Calculated properties

Compound; Space group; Case; Method; Result
AlRbTe2; I4/mcm; carriers: electrons; PBEsol, with HSE06's band energies; "μn from full matrix elements, maximum over axes 120 cm² V⁻¹ s⁻¹; in-plane (basal) mobility of electrons in a uniaxial crystal 100 cm² V⁻¹ s⁻¹; c-axis electron mobility 120 cm² V⁻¹ s⁻¹; electron mobility weighted by the density-of-states effective mass to the power 3/2 23 cm² V⁻¹ s⁻¹; τm (electrons) 23 fs; magnitude of the Seebeck coefficient at an electron concentration of 10¹⁸ cm⁻³ in that model 350 μV K⁻¹"
tetragonal germanium oxide; -; carriers: electrons; PBEsol, with HSE06's band energies; "μn from full matrix elements, maximum over axes 500 cm² V⁻¹ s⁻¹; in-plane (basal) mobility of electrons in a uniaxial crystal 360 cm² V⁻¹ s⁻¹; electron mobility along the c axis of a tetragonal, trigonal or hexagonal crystal 500 cm² V⁻¹ s⁻¹; electron mobility weighted by the density-of-states effective mass to the power 3/2 59 cm² V⁻¹ s⁻¹; τm (electrons) 65 fs; magnitude of the Seebeck coefficient at an electron concentration of 10¹⁸ cm⁻³ in that model 280 μV K⁻¹"
SbSeI; P3m1; carriers: electrons; PBEsol, with HSE06's band energies; "μn from full matrix elements, maximum over axes 81 cm² V⁻¹ s⁻¹; electron mobility weighted by the density-of-states effective mass to the power 3/2 55 cm² V⁻¹ s⁻¹; τm (electrons) 20 fs; HSE06 electron DOS effective mass 0.86 m₀"
BeNNa; P4/nmm; carriers: electrons; PBEsol, with HSE06's band energies; "μn from full matrix elements, maximum over axes 110 cm² V⁻¹ s⁻¹; in-plane (basal) mobility of electrons in a uniaxial crystal 110 cm² V⁻¹ s⁻¹; electron mobility along the c axis of a tetragonal, trigonal or hexagonal crystal 61 cm² V⁻¹ s⁻¹; electron mobility weighted by the density-of-states effective mass to the power 3/2 39 cm² V⁻¹ s⁻¹; τm (electrons) 31 fs; percentage of n-type resistivity due to acoustic-phonon scattering, rounded to the nearest 5% 30 %"